Simulation summary

Q: What does PBEsol + non-self-consistent spin-orbit coupling on rescaled r2SCAN geometries give for AuAl₂ (Fm3̄m) (remark: not checked against measurements)?
A: The area-normalised bulk conductance in the ballistic limit ([110] direction, 300 K) is 0.666 ×10¹⁵ S/m².

Q: What does r²SCAN give for Al₃Hf (I4/mmm) (Strukturbericht D0_22) (remark: not checked against measurements)?
A: The area-normalised bulk conductance in the ballistic limit ([001] direction, 300 K) is 0.474 ×10¹⁵ S/m².

Q: What does RPBE on rescaled r2SCAN geometries give for Ti (P6₃/mmc) (remark: not checked against measurements)?
A: The area-normalised bulk conductance in the ballistic limit ([0001] direction, 300 K) is 0.690 ×10¹⁵ S/m².

Q: What does PBEsol on rescaled r2SCAN geometries give for OsSi (Pm3̄m) (remark: not checked against measurements)?
A: The area-normalised bulk conductance in the ballistic limit ([011] direction, 300 K) is 0.470 ×10¹⁵ S/m².